First-principles data

According to PBEsol, MnFe3Al6 (space group No. 38) has a mean distance from Mn to its 8 nearest neighbours of 2.486 Å. According to PBEsol, HfMnFe6Al4 (space group C2/m) has a mean distance from Mn to its 8 nearest neighbours of 2.487 Å and a mean distance from Hf to its 8 nearest neighbours of 2.518 Å.